DFT results

At the PBEsol level, Ba2Sc8ZrPd8Sb9S2 in I-4m2, tetragonal shows a net moment of 0.0 μB per atom. According to r2SCAN, Ti9O4N7 in P-3m1 has a net moment of 0.0 μB per atom. According to r2SCAN+rVV10, Mg4Zn2As2Te3 in R-3m, rhombohedral has a net moment of 0.0 μB per atom. According to r2SCAN, CsZr16Se18 in Pmm2, orthorhombic has a net moment of 0.0 μB per atom. According to r2SCAN+rVV10, ordered ZnTe0.8S0.2 in Imm2, orthorhombic has a net moment of 0.0 μB per atom. At the r2SCAN level, Ti2FeHg in P4/nmm, tetragonal shows a net moment of 0.0 μB per atom. At the r2SCAN level, Rb2Pt2CuAg in C2/m, monoclinic shows a net moment of 0.0 μB per atom. At the r2SCAN level, ordered PdIn0.5Al0.5 in P4/mmm, tetragonal shows a net moment of 0.0 μB per atom. According to r2SCAN, BaSc2Se4 in Pmmn, orthorhombic has a net moment of 0.0 μB per atom. At the r2SCAN level, Ta3Ga2C2 in R-3m, rhombohedral shows a net moment of 0.0 μB per atom. At the r2SCAN+U level, Ba5Co5O13F in Cc, monoclinic shows a net moment of 0.0 μB per atom. According to r2SCAN, Rb16W7O29 in P1, triclinic has a net moment of 0.0 μB per atom. At the r2SCAN level, Fe3CoRh4 in P4/mmm, tetragonal shows a net moment of 2.0 μB per atom. According to r2SCAN, NiPtGeSi in P21/m, monoclinic has a net moment of 0.0 μB per atom. According to r2SCAN+rVV10, PbGe4O10 in Pnnm has a net moment of 0.0 μB per atom. At the r2SCAN level, ScTiC2 in I41/amd, tetragonal shows a net moment of 0.0 μB per atom. According to LDA, InAlO3 in Pnma has a net moment of 0.0 μB per atom. According to r2SCAN, CuPt3O4 in Pm-3n, cubic (remark: the magnetic order is undecided) has a net moment of 0.0 μB per atom. At the r2SCAN level, YSn2Ge in Cmcm shows a net moment of 0.0 μB per atom. At the r2SCANh level, InTi8Si15O47F in P1, triclinic shows a net moment of 0.0 μB per atom. At the r2SCAN level, beta-ZnC2O4 shows a net moment of 0.0 μB per atom. At the r2SCAN+rVV10 level, CsMgP in P4/nmm, tetragonal shows a net moment of 0.0 μB per atom. According to HSE06, LiGeSeS in P-1 has a net moment of 0.0 μB per atom. According to r2SCAN, KZr5O2N4 in R-3m, rhombohedral has a net moment of 0.0 μB per atom.